{"formula": "Na2Ga2GeS6", "sg": "Fdd2", "case": "neutral Ga vacancy, 44-atom cell, from the pure elements", "xc": "DFT-LDA", "remark": "doubtful: it includes the strain energy of another functional's geometry", "formation energy E_f [eV]": 4.15}
{"formula": "Sr₂PdPt₃Sb₄", "sg": "#115", "case": "neutral Sb antisite on the Sr site (SbSr), 30-atom cell, μi = μi(pure element)", "xc": "r2SCAN+SOC", "remark": "doubtful: it includes the strain energy of another functional's geometry", "formation energy E_f [eV]": 3.07}
{"formula": "Ba₂Bi", "sg": "#139", "case": "neutral Ba vacancy (VBa) (8-fold site), 30-atom supercell, Bi-rich conditions", "xc": "r2SCAN+SOC", "remark": "doubtful: it includes the strain energy of another functional's geometry", "formation energy E_f [eV]": -1.22}
{"formula": "Ti2RhSi2", "sg": "P4/mbm", "case": "neutral Si-on-Rh antisite, 30-atom cell, from the pure elements", "xc": "HSE", "remark": "doubtful: it includes the strain energy of another functional's geometry", "formation energy E_f [eV]": 3.44}